With LDA, we obtain for orthorhombic NiGe(100) surface (Pnma, no. 62) (10.7 Å film) (remark: doubtful: it includes the strain energy of another functional's geometry) a surface energy γ of 2.3 J m⁻².
Calculations on the (010) surface plane of orthorhombic rhodium iridium oxide (RhIrO$_{4}$) (Cmmm, no. 65) (12.9 Å film) with SevenNet-0 (machine-learned potential) yield a surface energy γ of 0.9 J m⁻².
Calculations on the (110) surface plane of cubic cesium molybdenum thallium fluoride (Cs$_{2}$MoTlF$_{6}$) (Fm$\bar{3}$m, no. 225) (13.5 Å film) with r²SCAN yield a surface energy γ of 0.2 J m⁻².
With optB88-vdW, we obtain for the (010) surface of HfTiVN3 (Imm2) (6.5 Å film) (remark: doubtful: it includes the strain energy of another functional's geometry) a surface energy γ of 1.7 J m⁻².
With PET-OMAD-S (machine-learned potential), we obtain for the (11-20) surface of InAlNSb (R3m) (5.8 Å film) a surface energy γ of 0.5 J m⁻².
Calculations on the (110) surface of rock-salt TiC (Fm-3m) (12.3 Å film) with LDA (remark: doubtful: it includes the strain energy of another functional's geometry) yield a surface energy γ of 4.1 J m⁻². Experimentally, TiC (Fm-3m) has a mean surface energy of 1.19 J/m² (face).
With GGA-PBEsol, we obtain for the (110) surface of Ti2CuAl (Pmmm) (4.7 Å film) (remark: doubtful: it includes the strain energy of another functional's geometry) a surface energy γ of 2.1 J m⁻².
Calculations on tetragonal CdBaPF(100) surface (P4/nmm, no. 129) (8.6 Å film) with SevenNet-l3i5 (machine-learned potential) yield a surface energy γ of 0.5 J m⁻².
With r²SCAN+rVV10, we obtain for the (0001) surface plane of trigonal calcium magnesium antimonide (CaMg$_{2}$Sb$_{2}$) (P$\bar{3}$m1, no. 164) (22.4 Å film) (remark: doubtful: it includes the strain energy of another functional's geometry) a surface energy γ of 0.7 J m⁻².
Calculations on C49 TiSi$_{2}$(001) surface (8.8 Å film) with r²SCAN (remark: doubtful: it includes the strain energy of another functional's geometry) yield a surface energy γ of 1.7 J m⁻².
With PET-OMat-S (machine-learned potential), we obtain for the (010) surface plane of orthorhombic thallium tantalum sulfide (TlTaS$_{3}$) (Pnma, no. 62) (6.9 Å film) a surface energy γ of 0.1 J m⁻².
Calculations on the (10-10) surface of PdTe2 (P-3m1) (7.1 Å film) with r²SCAN (remark: doubtful: it includes the strain energy of another functional's geometry) yield a surface energy γ of 0.3 J m⁻².
Calculations on orthorhombic ordered PdGe$_{0.5}$Si$_{0.5}$(010) surface (Pmc2$_{1}$, no. 26) (6.3 Å film) with PET-OMAD-S (machine-learned potential) yield a surface energy γ of 1.7 J m⁻².
Calculations on the (11$\bar{2}$0) surface plane of rhombohedral cesium bismuth fluoride (CsBiF$_{6}$) (R$\bar{3}$, no. 148) (8.2 Å film) with GGA-PBE yield a surface energy γ of 0.1 J m⁻².
With r²SCAN, we obtain for the (010) surface plane of orthorhombic yttrium nickel carbide (YNiC$_{2}$) (Amm2, no. 38) (6.7 Å film) a surface energy γ of 2.3 J m⁻².
With LDA, we obtain for rock-salt NiH(001) surface (11.0 Å film) (remark: doubtful: it includes the strain energy of another functional's geometry) a surface energy γ of 1.8 J m⁻².